According to RPBE-D3(0) on r²SCAN+rVV10 geometries, one N2 molecule on free-standing monolayer h-BN with a divacancy (remark: r2SCAN+rVV10 missed its lab check on the few such cases measured; the molecule can also react with the sheet) has a physisorption energy (negative if bound) of -0.102 eV.